Task: estimate the PET-MAD-S 1.6 (machine-learned potential) result for Al<sub>5</sub>GaP<sub>6</sub> [P31m] (-0.8% biaxial strain parallel to (0001)).
Answer: strain-induced change in total energy 1.607 meV per atom and average in-plane stress (tensile positive) -1.574 GPa

Q: What does SevenNet-0 (machine-learned potential) give for YLuO<sub>3</sub> [R32] (-1% biaxial strain parallel to (11-20))?
A: The strain-induced change in total energy is 1.994 meV per atom and the average in-plane stress (tensile positive) is -2.233 GPa.

Q: What does PBE+D3 give for MgSnZn<sub>2</sub>O<sub>4</sub> [P-42m] (uniaxial strain ∥ [001]: -1.6%) (remark: doubtful: it includes the strain energy of another functional's geometry)?
A: The strain-induced change in total energy is 0.540 meV per atom.

Task: estimate the DFT-PBE result for silicon-XII (+1% biaxial strain parallel to (0001)).
Answer: strain-induced change in total energy 2.164 meV per atom and average in-plane stress (tensile positive) 1.891 GPa

Q: What does SevenNet-0 (machine-learned potential) give for Na<sub>6</sub>PBi [R-3m] (+3.6% biaxial strain parallel to (0001))?
A: The strain-induced change in total energy is 9.283 meV per atom and the average in-plane stress (tensile positive) is 1.538 GPa.

Task: estimate the SevenNet-l3i5 (machine-learned potential) result for PtAg<sub>3</sub> [Pm-3m] (+2.25% biaxial strain parallel to (001)).
Answer: strain-induced change in total energy 5.447 meV per atom and average in-plane stress (tensile positive) 2.040 GPa

Q: What does MACE-MPA-0 (machine-learned potential) give for rock-salt AgF [Fm-3m] (+1% biaxial strain in the (110) plane, other dimensions held)?
A: The strain-induced change in total energy is 1.196 meV per atom and the average in-plane stress (tensile positive) is 1.182 GPa.

Task: estimate the DFT-PBE result for zinc-blende copper(I) chloride (uniaxial strain ∥ [110]: +1.5%).
Answer: strain-induced change in total energy 0.382 meV per atom and uniaxial stress (tension positive) 0.496 GPa

Task: estimate the PET-OMAD-S+D3(BJ) (machine-learned potential) result for willemite-II silicon nitride (+3% biaxial strain in (001), no Poisson relaxation).
Answer: strain-induced change in total energy 29.11 meV per atom and average in-plane stress (tensile positive) 15.49 GPa

Task: estimate the rigid-ion Morse (force field) result for GeSi<sub>2</sub>O<sub>6</sub> [C222] (uniaxial strain ∥ [001]: +0.5%).
Answer: strain-induced change in total energy 0.100 meV per atom and uniaxial stress (tension positive) 0.439 GPa

Task: estimate the MACE-MPA-0+D3(BJ) (machine-learned potential) result for α-lithium gallate (uniaxial strain ∥ [11-20]: +2.4%, transverse dimensions constant).
Answer: strain-induced change in total energy 4.975 meV per atom and uniaxial stress (tension positive) 7.329 GPa

Task: estimate the DFT-PBEsol result for InGaSe2 [I222] (+1% uniaxial strain along [010], other dimensions held).
Answer: strain-induced change in total energy 0.278 meV per atom and uniaxial stress (tension positive) 0.476 GPa

Task: estimate the DFT-PBEsol result for magnesium germanium nitride [P3m1] (-0.8% biaxial strain parallel to (0001)).
Answer: strain-induced change in total energy 1.643 meV per atom and average in-plane stress (tensile positive) -2.624 GPa

Q: What does DFT-r2SCAN give for Al<sub>2</sub>ScInN<sub>4</sub> [P2/m] (uniaxial strain ∥ [001]: +2.4%)?
A: The strain-induced change in total energy is 6.970 meV per atom and the uniaxial stress (tension positive) is 9.169 GPa.

Task: estimate the DFT-PBEsol result for W3MoO12 [I4mm] (+1.6% uniaxial strain along [001]).
Answer: strain-induced change in total energy 1.480 meV per atom and uniaxial stress (tension positive) 2.244 GPa

Task: estimate the DFT-r2SCAN result for LaYAl<sub>2</sub>O<sub>6</sub> [R32] (uniaxial strain ∥ [0001]: +2%, transverse dimensions constant).
Answer: strain-induced change in total energy 4.895 meV per atom and uniaxial stress (tension positive) 7.696 GPa